Calculations on the reaction Ti(CH3)Cp2* → Ti(CH3)(Cp)* + (Cp)* on Si/Ti-terminated Ti5Si3(0001) with rev-vdW-DF2 (remark: this method missed its lab check; the program warned about an electronic state; an adsorbate's ring lies on the surface, and has nearly left its metal; an earlier saddle may be higher) yield an energy barrier for the surface reaction from the adsorbed initial state of 0.68 eV.
With rev-vdW-DF2, we obtain for the reaction Rh(cod)(Cp)* → Rh(cyclo[CH2CH2CHCHCH2CHCHCH])(Cp)* + H* on Rh(211) precovered with 7.9 O per nm² (1.78 nm² cell, cod: 1,5-cyclooctadiene) (remark: this method missed its lab check on clean surfaces' barriers; the surface itself rearranges; the layer rearranges into a higher form than its reference, and a lower one may exist; an adsorbate's ring lies on the surface, and has nearly left its metal; the barrier may be too high, as the path starts above the reactants' lowest state) an energy barrier for the surface reaction from the adsorbed initial state of 0.92 eV.
With rev-vdW-DF2, we obtain for the reaction SiH2I2* → SiH2I* + I* on Si-terminated PtSi(011) (axes b < a < c) precovered with 6.3 I per nm² (slab area 1.58 × 10⁻¹⁴ cm² per cell) (remark: this method missed its lab check on clean surfaces' barriers; the surface itself rearranges; the barrier may be too high, as the path starts above the reactants' lowest state; the layer rearranges into a higher form than its reference, and a lower one may exist) an energy barrier for the surface reaction from the adsorbed initial state of 1.59 eV and an E_a of the reverse step, with the products adsorbed apart as the reference of 0.68 eV.
Calculations on the reaction Zr(CH3O)(MeCp)2* → Zr(MeCp)2* + CH3O* on Al-terminated D023-ZrAl3(110) with rev-vdW-DF2 (remark: this method missed its lab check; the barrier may be far too high, as the path may not begin at the reactant's lowest pose) yield an energy barrier for the surface reaction from the adsorbed initial state of 1.25 eV.
With rev-vdW-DF2, we obtain for the fragmentation Ta(CH3O)2(NH2)(a) → Ta(CH3O)(NH2)(a) + CH3O(a) on (10-11)-oriented ε-TaN with nitrogen termination (remark: this method missed its lab check) an energy barrier for the surface reaction from the adsorbed initial state of 0.53 eV.
With optB88-vdW//rev-vdW-DF2, we obtain for MoF6(ads) → MoF5(ads) + F(ads) on tetragonal MoSi2(110) (Mo/Si termination) (remark: the same calculation in rev-vdW-DF2 missed its lab check; DFT didn't follow the whole path) an energy barrier for the surface reaction from the adsorbed initial state of 0.21 eV and an E_TS relative to the gas-phase reactant of -1.99 eV.
Calculations on the reaction Ni(CH2CHCH2)(Cp)* → Ni(Cp)* + CH2CHCH2* on Al/Ni-terminated NiAl(110) precovered with 12.8 Al per nm² (slab area 0.94 × 10⁻¹⁴ cm² per cell) with r²SCAN+rVV10//rev-vdW-DF2 (remark: the same calculation in rev-vdW-DF2 missed its lab check on clean surfaces' barriers; the surface itself rearranges; the barrier may be far too high, as the path may not begin at the reactant's lowest pose) yield an energy barrier for the surface reaction from the adsorbed initial state of 1.75 eV.
With RPBE//rev-vdW-DF2, we obtain for Hf(NH2)F2* → Hf(NH2)F* + F* on Hf/N-terminated HfN(100) an energy barrier for the surface reaction from the adsorbed initial state of 1.07 eV.
Calculations on the reaction Ru(cymene)(chd)* → Ru(chd)* + cymene* on Ru(0001) precovered with 5.7 NH per nm² (1.59 nm² cell, chd: 1,3-cyclohexadiene, cymene: p-cymene) with optB88-vdW//rev-vdW-DF2 (remark: the same calculation in rev-vdW-DF2 missed its lab check on clean surfaces' barriers; the path may rise further; only an estimate, as no saddle converged) yield an energy barrier for the surface reaction from the adsorbed initial state of 1.01 eV.
Calculations on the reaction AlH3(N(CH3)3)* → AlH3* + N(CH3)3* on Al/Rh-terminated RhAl(110) precovered with 15.8 Rh per nm² (slab area 1.01 × 10⁻¹⁴ cm² per cell) with RPBE//rev-vdW-DF2 (remark: an adsorbed state may be short-lived; it may split as it lands; only an estimate, as no saddle converged) yield an energy barrier for the surface reaction from the adsorbed initial state of 2.01 eV.
Calculations on the reaction Mo(CO)5* → Mo(CO)4* + CO* on Mo/N-terminated β-Mo2N(001) with rev-vdW-DF2 (remark: this method missed its lab check; only an estimate, as no saddle converged) yield an energy barrier for the surface reaction from the adsorbed initial state of 0.06 eV.
Calculations on the reaction CH3CH(CH3)NCCH3* → CH3CH(CH3)NCCH2* + H* on Ni/Si-terminated NiSi(010) (axes b < a < c) with r²SCAN+rVV10//rev-vdW-DF2 (remark: the same calculation in rev-vdW-DF2 missed its lab check) yield an energy barrier for the surface reaction from the adsorbed initial state of 0.92 eV.
With optB88-vdW//rev-vdW-DF2, we obtain for the reaction Ir(CH2CHCHCH2)(Cp)* → Ir(CH2CHCCH2)(Cp)* + H* on Ir(211) precovered with 1.6 (Cp) per nm² (slab area 1.82 × 10⁻¹⁴ cm² per cell) (remark: the same calculation in rev-vdW-DF2 missed its lab check on clean surfaces' barriers) an energy barrier for the surface reaction from the adsorbed initial state of 0.92 eV and an E_TS relative to the gas-phase reactant of -2.94 eV.
Calculations on the decomposition of SiN(CH3)2* into N(CH3)2* and Si* over Co/Si-terminated CoSi2(110) with optB88-vdW//rev-vdW-DF2 (remark: the same calculation in rev-vdW-DF2 missed its lab check) yield an energy barrier for the surface reaction from the adsorbed initial state of 0.94 eV.
With RPBE//rev-vdW-DF2, we obtain for the reaction SiCl4* → SiCl3* + Cl* on Si-terminated IrSi(011) (axes b < a < c) precovered with 19.1 Ir per nm² (slab area 1.57 × 10⁻¹⁴ cm² per cell) (remark: the surface itself rearranges; the reactant is unbound in this method, so this means little) an energy barrier for the surface reaction from the adsorbed initial state of 0.55 eV.
Calculations on SiH2I2* → SiH2I* + I* on Co/Si-terminated CoSi(100) with 2.6 acac per nm² (1.56 nm² cell, acac: acetylacetonate) with rev-vdW-DF2 (remark: this method missed its lab check on clean surfaces' barriers; it may split as it lands) yield an energy barrier for the surface reaction from the adsorbed initial state of 0.25 eV.
With optB88-vdW//rev-vdW-DF2, we obtain for the splitting of surface-bound AlH(N(CH3)3) into surface-bound AlH and N(CH3)3 fragments on the Al-terminated (10-11) face of Ni2Al3 (remark: the same calculation in rev-vdW-DF2 missed its lab check) an energy barrier for the surface reaction from the adsorbed initial state of 0.65 eV.
With r²SCAN+rVV10//rev-vdW-DF2, we obtain for the reaction CH2OH* → CH2* + OH* on Si-terminated HfSi(210) (axes b < c < a) (remark: the same calculation in rev-vdW-DF2 missed its lab check) an energy barrier for the surface reaction from the adsorbed initial state of 0.46 eV.
Calculations on the reaction CH3C(CH2)(CH3)NH2* → CH3C(CH2)2NH2* + H* on Pt(111) with r²SCAN+rVV10//rev-vdW-DF2 (remark: the same calculation in rev-vdW-DF2 missed its lab check) yield an energy barrier for the surface reaction from the adsorbed initial state of 0.61 eV.
Calculations on CH3NH2* dissociation to CH3* + NH2* on Mo5Si3(110)-Si with r²SCAN+rVV10//rev-vdW-DF2 (remark: the same calculation in rev-vdW-DF2 missed its lab check; only an estimate, as no saddle converged) yield an energy barrier for the surface reaction from the adsorbed initial state of 1.60 eV and an E_TS relative to the gas-phase reactant of 0.42 eV.
Calculations on the reaction CHNH* → HCN* + H* on Al/Cu-terminated θ-CuAl2(101) with optB88-vdW//rev-vdW-DF2 (remark: the same calculation in rev-vdW-DF2 missed its lab check) yield an energy barrier for the surface reaction from the adsorbed initial state of 1.32 eV.
Calculations on the reaction CH3CH2I* → CH2CH2I* + H* on Mo(110) precovered with 1.1 PhMe per nm² (1.75 nm² cell) with RPBE//rev-vdW-DF2 (remark: the path may rise further; only an estimate, as no saddle converged; further bonds break past the saddle; the top lies below the separated reactants or products) yield an energy barrier for the surface reaction from the adsorbed initial state of 0.36 eV.
Calculations on dissociation of adsorbed Si3H8 into SiH3SiHSiH3* and H* on Si-terminated Mo3Si(110) bearing 3.7 PF3 per nm² (slab area 1.35 × 10⁻¹⁴ cm² per cell) with rev-vdW-DF2 (remark: this method missed its lab check on clean surfaces' barriers; the layer rearranges into a higher form than its reference, and a lower one may exist; the barrier may be too high, as the path starts above the reactants' lowest state) yield an energy barrier for the surface reaction from the adsorbed initial state of 0.84 eV and an E_a of the reverse step, with the products adsorbed apart as the reference of 0.95 eV.
Calculations on ScBr3* dissociation to ScBr2* and Br* on the Al/Sc-terminated Al3Sc(111) surface with 10.3 preadsorbed Sc atoms per nm² (slab area 1.16 × 10⁻¹⁴ cm² per cell) with optB88-vdW//rev-vdW-DF2 (remark: the same calculation in rev-vdW-DF2 missed its lab check on clean surfaces' barriers; an adsorbed state may be short-lived; it may split as it lands) yield an energy barrier for the surface reaction from the adsorbed initial state of 0.28 eV.